| crystal | space group | case | theory | remark | result | measured |
|---|---|---|---|---|---|---|
| trigonal W₂Mo₂SSe₇ | P3m1, no. 156 | ε_biax = +1.5% in the (0001) plane | r2SCAN+rVV10 | - | CBM effective mass 0.63 m₀ | - |
| hexagonal HgP₂ | P6₃/mmc, no. 194 | ε_biax = +2% in the (0001) plane | HSE06+D3 | - | unit-cell edge length a 3.312 Å; lattice constant c 14.80 Å; density ρ 6.203 g/cc; average nearest-neighbour interatomic distance 2.608 Å; min. Hg–1NN distance 3.312 Å; largest Hg–ligand distance in the first coordination shell 3.643 Å | - |
| tetragonal HfZrNi₂Si₄ | P4mm, no. 99 | at p = 6 GPa | r²SCAN | - | average volume per atom 14.4 A^3/atom | - |
| 21H-SiC | P3m1, no. 156 | ε_biax = +2% in the (0001) plane | PBEsol | - | CBM effective mass 0.45 m₀ | unstrained SiC (alpha, wurtzite, P63mc): electron mass = 0.6 m_e (300 K) |
| monoclinic HfSn₄S₈Se₂ | C2/m, no. 12 | ε_biax = -3% in the (001) plane | r2SCAN+D3(BJ) | - | unit-cell edge length a 22.23 Å; b-axis length 3.565 Å; lattice constant c 9.012 Å; density ρ 5.139 g/cc; average nearest-neighbour interatomic distance 2.554 Å; min. Se–1NN distance 2.649 Å | - |
| tetragonal Ag₂Hg₂TiS₄ | I-42m, no. 121 | - | LDA | - | theoretical band gap Eg 0.00 eV | - |
| Fe2Pt2PdNi | P4mm | - | SCAN+rVV10 | - | average volume per atom 13.1 A^3/atom | - |
| orthorhombic Li₂Mn₂SnO₆ | Cmce, no. 64 | - | PBE+U | - | unit-cell edge length a 8.971 Å; b-axis length 5.573 Å; lattice constant c 10.29 Å | - |
| NbPtSi | Imma | - | MACE-MPA-0 (machine-learned potential) | - | enthalpy of formation -0.59 eV per atom | - |
| tetragonal MnFe₂PdPt₂ | P4mm, no. 99 | - | LDA | not the ground state; doubtful: it includes the strain energy of another functional's geometry | enthalpy of formation 0.01 eV per atom | - |
| orthorhombic C₁₀H₆As₄O₄ | Fmmm, no. 69 | - | r2SCAN+D3(BJ) | - | density of electronic states g(E) within roughly 0.4 eV on either side of the Fermi level 0.053 states/eV per atom | - |
| tetragonal BaAgPSe₄ | I-4, no. 82 | - | mBJ | - | strong optical absorption onset E_onset at 10 μm⁻¹ 3.280 eV; optical reflectivity at a wavelength of 589 nm 17.19 %; index of refraction n for 589 nm light 2.417; k (589 nm) 0.001; index of refraction n for 193 nm light 1.869; k (193 nm) 1.121 | - |